DFT results

Crystal  Space group  Functional  Magnetic moment [μB per atom]
Cr3NiIr4  I4/mmm, #139  r²SCAN  0.00